Calculations on Hf on Al's site next to a vacancy of Al in alpha-Al2O3 [R-3c] (charge -1, spin 1/2, about C1 symmetry, nucleus: Al with 6 O at 1.83 to 1.96 Å, 1.87 Å from the atom with the most spin) with HSE06 (remark: the isotropic part lacks core polarization) yield an isotropic ²⁷Al hyperfine coupling a of -24.4 MHz and an axial ²⁷Al hyperfine coupling b (A∥ = a + 2b) of 1.25 MHz.
With HSE06, we obtain for Sc on Al's site next to a vacancy of N in wurtzite AlN [P63mc] (charge -2, spin 1/2, about C1 symmetry, nucleus: Al with 3 N at 1.93 to 1.96 Å, 2.77 Å from the atom with the most spin) (remark: the isotropic part lacks core polarization) an isotropic ²⁷Al hyperfine coupling a of -23.8 MHz and an axial ²⁷Al hyperfine coupling b (A∥ = a + 2b) of 5.71 MHz.